PBEsol+D3 gives In2AlGaN4 (space group Pm) an energy of mixing ΔE_mix (reference states: InGaN2 and InAlN2, both in space group Pmn21) of 1.253 meV atom⁻¹.